Simulation summary

We ran optB88-vdW on SnHfSe4 [P-1] and found that its calculated band gap is 0.00 eV.